Ag(Ir) in Al₄CuIr (R3̄m, no. 166) (1 in every 4 substituted) was studied in GGA-PBE, where its substitution energy E_sub equals 2.05 eV.